{"compound": "double perovskite IrLiO₆Pr₂", "method": "r²SCAN", "remark": "4f levels left out; 4f moments left out", "hydrostatic pressure coefficient of the energy gap [meV/GPa]": -3.7, "calculated change in band gap per unit volumetric strain [eV]": 0.41, "calculated dE_g^dir/d ln V [eV]": 0.41, "log-log slope of magnetic moment versus volume": 0.23, "B [GPa]": 113}